Calculations on *CH3CH2CHCH2 → *CH3CHCHCH2 + *H over Ru(10-11) with RPBE//rev-vdW-DF2 (remark: not checked against measurements) yield a ΔE of reaction with adsorbates at infinite separation of -0.37 eV. Calculations on the reaction MoHCp2* → MoH(Cp)* + (Cp)* on Mo(111) with RPBE//rev-vdW-DF2 (remark: this method puts whole depositions too far uphill) yield a ΔE of reaction with adsorbates at infinite separation of -1.05 eV. With HSE06-D3(BJ)//r²SCAN+rVV10, we obtain for the reaction [C4H7O2]* + HfCl4 → Cl* + [C4H7O2]HfCl3 at a full inhibitor layer of butanoic acid (bound by nPrCOOH + NH2* → C4H7O2* + NH3; 4.3 per nm²) on amorphous Si3N4 with 4.3 NH2 and 4.3 NH per nm² (1.16 nm² cell) (remark: not checked against measurements; its edge-sharing tetrahedra may be unusually reactive; one patch of a glass that a learned potential made; the slab has a lower form) a ΔE_rxn (separated reactants → adsorbed products) of 0.39 eV. With RPBE//rev-vdW-DF2, we obtain for cleavage of hydrogen from surface-bound MoH2, with MoH and H both staying adsorbed, on Mo3Si(110) terminated by silicon (remark: this method puts whole depositions too far uphill) a ΔE of reaction with adsorbates at infinite separation of 0.24 eV. Calculations on cleavage of hydrogen from surface-bound CH3NCH2, with CH3NCH and H both staying adsorbed, on TaSi2(10-12) terminated by silicon with r²SCAN+rVV10//rev-vdW-DF2 (remark: not checked against measurements) yield a ΔE of reaction with adsorbates at infinite separation of 0.00 eV. Calculations on cleavage of hydrogen from surface-bound CH3C(CH)N, with CH2C(CH)N and H both staying adsorbed, on CoSi2(111) terminated by silicon with rev-vdW-DF2 (remark: not checked against measurements) yield a ΔE of reaction with adsorbates at infinite separation of 0.36 eV. Calculations on the reaction SiHI3* → SiHI2* + I* on Ru/Si-terminated CsCl-type RuSi(110) with rev-vdW-DF2 (remark: not checked against measurements) yield a ΔE of reaction with adsorbates at infinite separation of -1.95 eV. Calculations on the reaction Cl* + H* → HCl(g) (recombinative desorption) at neighbouring atoms of two dimers in one row (Ge-Cl and Ge-H) on otherwise H-covered Ge(001)-2×1 under −3.0% in-plane strain (cell cross-section 2.41 nm² parallel to the surface) with RPBE//r²SCAN+rVV10 (remark: not checked against measurements) yield a ΔE_rxn (separated products) of 1.62 eV, an E_rxn, adsorbed final state, no desorption of 1.63 eV and an energy of desorption of the gaseous product of -0.01 eV. Calculations on the surface reaction MoBr2_ad → MoBr_ad + Br_ad on Si-terminated MoSi2(112) (tetragonal phase) in the presence of 12.1 coadsorbed O per nm² (1.24 nm² of surface per periodic cell) with r²SCAN+rVV10//rev-vdW-DF2 (remark: this method puts whole depositions too far uphill; the surface itself rearranges; a bond is so stretched that an adsorbate may be little more than its pieces; the layer rearranges into a higher form than its reference, and a lower one may exist; the layer has a lower arrangement that the search missed; may include a further rebuilding of the surface; the products may have a lower form, or attract) yield a ΔE of reaction with adsorbates at infinite separation of -0.13 eV. Calculations on the reaction Ge (second layer) + Si (top layer) → Ge (top layer) + Si (second layer) (direct exchange between the top two layers; the two bonded atoms swap places directly, with no adatom or vacancy to help) on H-terminated Si(001)-(2×1) under +3.0% in-plane strain (cell cross-section 2.51 nm² parallel to the surface) with HSE06-D3(BJ)//r²SCAN+rVV10 (remark: not checked against measurements) yield a reaction energy ΔE of 0.12 eV. Calculations on the reaction OH* + imidazole → N2C3H3* + H2O on methylated amorphous SiO2 (a model of SiOCH), with 2.8 Si-CH3 and 1.4 OH per nm² (1.45 nm² cell) with optB88-vdW//r²SCAN+rVV10 (remark: not checked against measurements; one patch of a glass that a learned potential made; the slab may have a lower form) yield a ΔE_rxn (separated reactants → adsorbed products) of -0.21 eV, a ΔEr for non-interacting reactants going to non-interacting products of 0.34 eV and an energy required to desorb the gaseous product of 0.55 eV. With rev-vdW-DF2, we obtain for dissociation of adsorbed SiF3 into SiF2* and F* on Si-terminated C54 TiSi2(111) (remark: not checked against measurements) a ΔE of reaction with adsorbates at infinite separation of 0.47 eV. Calculations on CHCHCHCCHC* + O* → CCHCHCCHC* + OH* on Rh(111) with RPBE//rev-vdW-DF2 (remark: not checked against measurements) yield a ΔE of reaction with adsorbates at infinite separation of 0.05 eV. With r²SCAN+rVV10, we obtain for the reaction [C2H3O2]* + Ru(tmm)(CO)3 → [C2H3O2]Ru(tmm)(CO)2* + CO (Ru(tmm)(CO)3 = tricarbonyl(trimethylenemethane)ruthenium) at a full inhibitor layer of acetic acid (bound by AcOH + OH* → C2H3O2* + H2O; 5.4 per nm²) on amorphous Al2O3 surface with an OH density of 7.2 nm⁻² (cell footprint 1.11 nm²) (remark: not checked against measurements; one patch of a glass that a learned potential made; the reference layer relaxed to a lower form; the slab has a lower form) a ΔE_rxn (separated reactants → adsorbed products) of 0.64 eV and a ΔEr for non-interacting reactants going to non-interacting products of 0.79 eV. With rev-vdW-DF2, we obtain for the reaction SiH3OC(CH3)(CHC(CH3)(O))* → acac* + SiH3* on Sc/Si-terminated ScSi(010) (axes c < a < b) (acac: acetylacetonate) (remark: not checked against measurements; the program warned about an electronic state; a lower, chelated state may have been missed) a ΔE of reaction with adsorbates at infinite separation of -0.47 eV. Calculations on the reaction Hf(NMe2)4 → C8H23HfN4* + H* (by C-H scission; Hf(NMe2)4 = tetrakis(dimethylamido)hafnium) at a full inhibitor layer of acetic acid (bound by AcOH → C2H3O2* + ½ H2; 6.8 per nm²) on Co (0001), bare (cell footprint 1.47 nm²) with r²SCAN+rVV10 (remark: not checked against measurements; a product has no bond to the surface, and might desorb; the inhibitors move aside, over an unknown barrier) yield a ΔE_rxn (separated reactants → adsorbed products) of 0.73 eV. Calculations on the reaction HfCp(NMe2)3 → C11H22HfN3* + H* (by C-H scission; HfCp(NMe2)3 = (cyclopentadienyl)tris(dimethylamido)hafnium) at a full inhibitor layer of trichloro(propyl)silane (bound by Si(nPr)Cl3 → SiC3H7* + 3 Cl*; 1.3 per nm²), less one molecule per cell, on W (110), bare (cell footprint 1.48 nm²) with rev-vdW-DF2//r²SCAN+rVV10 (remark: not checked against measurements; the inhibitors move aside, over an unknown barrier) yield a ΔE_rxn (separated reactants → adsorbed products) of -3.65 eV. Calculations on the reaction CCHCHCHCC* → CCHCHCHC* + C* on Ir(111) with rev-vdW-DF2 (remark: not checked against measurements) yield a ΔE of reaction with adsorbates at infinite separation of -0.56 eV. Calculations on cleavage of hydrogen from surface-bound AlH2F, with AlHF and H both staying adsorbed, on Al3Ta(110) terminated by aluminum with optB88-vdW//rev-vdW-DF2 (remark: this method puts whole depositions too far uphill) yield a ΔE of reaction with adsorbates at infinite separation of 0.68 eV. Calculations on the reaction PtF2* + H* → PtF* + HF* on Si-terminated PtSi(011) (axes b < a < c) with RPBE//rev-vdW-DF2 (remark: this method puts whole depositions too far uphill) yield a ΔE of reaction with adsorbates at infinite separation of -0.54 eV. With r²SCAN+rVV10, we obtain for the reaction Si-H* + HfCp(OMe)3 → Si-Hf(C5H5)(OMe)2* + MeOH (HfCp(OMe)3 = (cyclopentadienyl)trimethoxohafnium) on H-capped silicon (100)-(2×1) surface, one H on each atom of the dimers (cell footprint 1.18 nm²) (remark: not checked against measurements) a ΔE_rxn (separated reactants → adsorbed products) of 0.17 eV, a ΔEr for non-interacting reactants going to non-interacting products of 0.60 eV and an energy required to desorb the gaseous product of 0.43 eV. Calculations on the reaction Zn(dmap)* → Zn* + dmap* on Ni(111) (dmap: 1-dimethylamino-2-propoxide) with rev-vdW-DF2 (remark: this method puts whole depositions too far uphill) yield a ΔE of reaction with adsorbates at infinite separation of -0.08 eV. Calculations on the reaction Ni(Cp)* + H* → Ni* + CpH* on Si-terminated NiSi2(111) with RPBE//rev-vdW-DF2 (remark: this method puts whole depositions too far uphill) yield a ΔE of reaction with adsorbates at infinite separation of -0.07 eV. With rev-vdW-DF2, we obtain for the surface reaction SiF3I* → SiF2I* + F* on the Si-terminated IrSi(011) surface (axes b < a < c) (remark: not checked against measurements) a ΔE of reaction with adsorbates at infinite separation of -1.59 eV.